Computed values

Calculations on Y4Ir7Ge6 (Im-3m) with r²SCAN yield a theoretical bandgap energy of 0.0 eV.
Calculations on Li2Mn3Te4 (C2/m) with r2SCAN+rVV10 yield a theoretical smallest direct band-gap energy Eg,dir of 1.63 eV.